Computed values

Q: What does r²SCAN give for a (100) film of CaBi2F8 (about 8 Å thick (on the ordered crystal's own axes), with Br for the outermost F)?
A: The DOS near EF (about ±0.2 eV) is 0.248 states/eV per atom.

Q: What does HSE06 give for the (110) face of intermetallic Mg₂NiAg [Fm3̄m, #225] (4.5 Å film)?
A: The DOS near EF (about ±0.2 eV) is 0.409 states/eV per atom.

Task: estimate the r²SCAN result for the (110) face of intermetallic Mg₂ScZn [P4mm, #99] (13.3 Å film).
Answer: DOS near EF (about ±0.2 eV) 0.686 states/eV per atom

Task: estimate the r2SCAN+rVV10 result for intermetallic Sc₃ZnAl₂ [P4/mmm, #123].
Answer: DOS near EF (about ±0.2 eV) 0.466 states/eV per atom

Q: What does LDA give for the (100) surface of TaMo [C2/m] (11.9 Å film) (remark: doubtful)?
A: The DOS near EF (about ±0.2 eV) is 0.750 states/eV per atom.

Task: estimate the GGA-PBEsol result for the (100) face of niobium titanium carbide Nb₂Ti₃C₅ [C2/m, #12] (13.3 Å film).
Answer: DOS near EF (about ±0.2 eV) 0.334 states/eV per atom

Task: estimate the BEEF-vdW result for the (112̄0) face of intermetallic Co₄PdNi [P6̄m2, #187] (7.6 Å film).
Answer: DOS near EF (about ±0.2 eV) 1.036 states/eV per atom, near-EF spin polarization -76.53 % and largest local magnetic moment (spin contribution) 1.924 μB

Q: What does r²SCAN give for the (010) face of intermetallic La₃Rh₂In₃ [C2/m, #12] (9.6 Å film)?
A: The DOS near EF (about ±0.2 eV) is 0.761 states/eV per atom.

Q: What does GGA-PBEsol give for the (001) face of intermetallic Ba₃Pd₂Zn₄ [C2/m, #12] (8.8 Å film) (remark: doubtful)?
A: The DOS near EF (about ±0.2 eV) is 0.726 states/eV per atom.

Task: estimate the GGA-PBEsol result for the (001) surface of Cu7GaAl4 [P-1] (6.3 Å film) (remark: doubtful).
Answer: DOS near EF (about ±0.2 eV) 0.358 states/eV per atom

Task: estimate the MS-B86bl result for the (110) face of intermetallic NbV₅W₄ [P4/mmm, #123] (4.3 Å film).
Answer: DOS near EF (about ±0.2 eV) 1.476 states/eV per atom

Task: estimate the SG4 result for intermetallic Pd₅Zn₄Al [P4/mmm, #123].
Answer: DOS near EF (about ±0.2 eV) 0.329 states/eV per atom

Q: What does GGA-PBEsol give for the (100) face of CHf₂N₂Nb₂ [Imm2, #44] (4.4 Å film)?
A: The DOS near EF (about ±0.2 eV) is 0.536 states/eV per atom.

Task: estimate the HSE06 result for a (001) film of La3Ag2Al4 (about 8 Å thick (on the ordered crystal's own axes), with Zn for the outermost Al).
Answer: DOS near EF (about ±0.2 eV) 0.617 states/eV per atom

Q: What does HSE06 give for a (010)-oriented film of gold silver antimonide Au₂Ag₆Sb (about 13 Å thick (on the ordered crystal's own axes))?
A: The DOS near EF (about ±0.2 eV) is 0.274 states/eV per atom.

Task: estimate the HISS result for the (100) face of titanium nitride Ti₄N₃ [I4/mmm, #139] (4.2 Å film).
Answer: DOS near EF (about ±0.2 eV) 0.294 states/eV per atom

Q: What does WC give for a (010)-oriented film of hafnium copper germanide Hf₂CuGe (about 8 Å thick (on the ordered crystal's own axes), with Au for the outermost Cu)?
A: The DOS near EF (about ±0.2 eV) is 0.781 states/eV per atom.

Task: estimate the r²SCAN result for the (110) face of Ge₂NbSi₄W₂ [I4mm, #107] (9.2 Å film).
Answer: DOS near EF (about ±0.2 eV) 0.532 states/eV per atom

Task: estimate the GGA-PBEsol result for the (110) face of intermetallic PtNi₂CuAl₄ [P4mm, #99] (4.1 Å film).
Answer: DOS near EF (about ±0.2 eV) 0.391 states/eV per atom

Task: estimate the r²SCAN result for the (0001) face of intermetallic Ag₈Cu [P3̄1m, #162] (20.8 Å film).
Answer: DOS near EF (about ±0.2 eV) 0.270 states/eV per atom

Q: What does GGA-PBEsol give for the (100) face of barium nickel silicide BaNi₂Si [Pmmn, #59] (10.0 Å film)?
A: The DOS near EF (about ±0.2 eV) is 0.594 states/eV per atom.

Q: What does r²SCAN give for intermetallic Gd₂Pd₂In [P4/mbm, #127]?
A: The DOS near EF (about ±0.2 eV) is 0.602 states/eV per atom, the near-EF spin polarization is 15.84 % and the largest local magnetic moment (spin contribution) is 7.134 μB.

Q: What does GGA-PBEsol give for the (100) face of intermetallic MnCo₃ [I4/mmm, #139] (6.9 Å film)?
A: The DOS near EF (about ±0.2 eV) is 1.702 states/eV per atom, the near-EF spin polarization is -21.81 % and the largest local magnetic moment (spin contribution) is 3.484 μB.

Q: What does HSE06 give for intermetallic Ta₈Pd [I4/mmm, #139]?
A: The DOS near EF (about ±0.2 eV) is 0.566 states/eV per atom.

Q: What does HSE03 give for the (100) face of intermetallic Cu₅Sn [Cmmm, #65] (3.8 Å film)?
A: The DOS near EF (about ±0.2 eV) is 0.227 states/eV per atom.

Q: What does r2SCAN+SOC give for the (101) face of intermetallic RhPt₄Al₅ [P4/m, #83] (11.3 Å film)?
A: The DOS near EF (about ±0.2 eV) is 0.365 states/eV per atom.

Task: estimate the GGA-PBEsol result for the (001) face of intermetallic Ta₆W₅Al [Immm, #71] (6.8 Å film).
Answer: DOS near EF (about ±0.2 eV) 0.933 states/eV per atom

Task: estimate the LDA result for the (010) surface of Zr2ZnSi [Amm2] (7.6 Å film).
Answer: DOS near EF (about ±0.2 eV) 0.894 states/eV per atom

Task: estimate the GGA-PBEsol result for the (112̄0) face of scandium molybdenum oxide ScMoO₂ [R3̄m, #166] (7.6 Å film).
Answer: DOS near EF (about ±0.2 eV) 0.435 states/eV per atom

Q: What does HISS+SOC give for the (100) face of intermetallic ZrAu₃ [Pmmn, #59] (4.8 Å film) (remark: doubtful)?
A: The DOS near EF (about ±0.2 eV) is 0.475 states/eV per atom.

Task: estimate the LDA result for the (100) face of intermetallic BaPtZn₃ [I4mm, #107] (6.6 Å film).
Answer: DOS near EF (about ±0.2 eV) 0.394 states/eV per atom

Task: estimate the optB88-vdW result for the (100) face of AsCuSe [Pnma, #62] (5.8 Å film).
Answer: DOS near EF (about ±0.2 eV) 0.090 states/eV per atom